Simulation summary

r2SCAN gives a neutral P antisite on the Ga site (site 2 of 3) in ordered In0.25Ga0.75P0.75As0.25 (No. 160) (32-atom supercell, elemental reference states) (remark: doubtful) a formation energy of 2.82 eV.
r2SCAN+D3(BJ)-ATM gives a (111)-oriented surface of Sc6Sn2N (No. 225) (d_slab = 10.3 Å) a calculated bandgap energy of 0.00 eV.
r2SCAN gives Ir2O2F3 (No. 15) a formation energy from the elements of -1.29 eV atom⁻¹.
PET-OMat-S (machine-learned potential) predicts that PbGe3Se6 (No. 6) (remark: doubtful: it includes the strain energy of another functional's geometry) has an alloy formation enthalpy from the R-3m parent compounds Ge2Se3 and Pb2Se3 of 40.51 meV atom⁻¹.
PBEsol predicts that AgSnMnTe3 (No. 11) has a bulk modulus K of 49 GPa.
SG4 predicts that NbW2Cu2Al4 (No. 12) (remark: doubtful: the cell and its end members may not have kept one structure) has an alloy formation enthalpy from the C2/m parent compounds W3Cu2Al4 and Nb3Cu2Al4 of 11.32 meV atom⁻¹.
vdW-DF2 predicts that Si replacing Sn in La2Sn2O7 (lanthanum stannate) (No. 227) (1/8 substitution) (remark: doubtful: it includes the strain energy of another functional's geometry) has an energy of substitution of -1.38 eV.
BEEF-vdW predicts that a (10-10)-oriented surface of D019 Ti3Sn (d_slab = 10.1 Å) has a WF of 4.43 eV.
r2SCAN gives Au substituting for Si in Fe3Si (Fm-3m) (1 in 8) a DOS near E_F (about ±0.4 eV) of 0.773 states/eV per atom, a spin polarization around the Fermi energy of -49.05 %, a total spin moment m_s of the cell of 55.84 μB and a largest on-site spin moment of 2.704 μB.
LDA predicts that Fe3Ir (No. 123) has a DOS near E_F (about ±0.4 eV) of 0.990 states/eV per atom, a spin polarization around the Fermi energy of -7.49 % and a largest on-site spin moment of 2.568 μB.
HSE06+D3(BJ) gives a two-dimensional (2D) nanosheet of orthorhombic silicon diphosphide (No. 62) (1 ML) a CBM depth below vacuum of 3.93 eV.
HSEsol predicts that Na replacing Ca (20-fold site) in Ca3Pd2Au7 (No. 12) (1/9 substitution) has a DOS near E_F (about ±0.4 eV) of 0.287 states/eV per atom.
LDA gives a (11-20)-oriented surface of HgIn4P4S (No. 160) (d_slab = 6.2 Å) a CBM depth below vacuum of 4.54 eV.
r2SCAN gives In7P2As2Sb3 (No. 8) a lattice parameter a of 7.646 Å, a lattice constant b of 4.411 Å and a c of 25.46 Å.
HSE06 gives Y2ScAu2 (No. 127) a DOS near E_F (about ±0.2 eV) of 1.116 states/eV per atom.
PBEsol gives Ga replacing Co in Mn2CoGe (No. 216) (1/8 substitution) (remark: doubtful) a DOS near E_F (about ±0.4 eV) of 0.786 states/eV per atom, a spin polarization around the Fermi energy of 64.95 %, a total spin moment m_s of the cell of 24 μB and a largest on-site spin moment of 2.665 μB.